crystal; system; theory; remark; E_rel (rutile reference) [meV per formula unit]
anatase TiO2 with 1 Y for Ti and 1 interstitial Li in 16 formula units; lowest arrangement found, stress-free; HSE06 on r2SCAN+rVV10 geometries; "the same calculation in r2SCAN+rVV10 missed its lab check; the rutile cell can't hold a distortion that may lower it; these methods wrongly put other TiO2 phases below rutile"; -103.6
α-PbO₂-type TiO₂ with 1 Be and 2 Sb both substituting for Ti per 16 formula units; most stable configuration found, fully relaxed cell; r2SCAN+rVV10; "this method missed its lab check; the rutile cell is partly reconstructed; the rutile cell can't hold a distortion that may lower it; the α-PbO2-type cell is partly reconstructed; these methods wrongly put other TiO2 phases below rutile; the α-PbO2-type cell's phonons weren't tested"; -3.6
anatase TiO₂ with 3 B_Ti + 1 B_i per 16 f.u.; most stable configuration found, fully relaxed cell; r2SCAN+rVV10; "this method missed its lab check; the rutile cell can't hold a distortion that may lower it; these methods wrongly put other TiO2 phases below rutile"; 60.5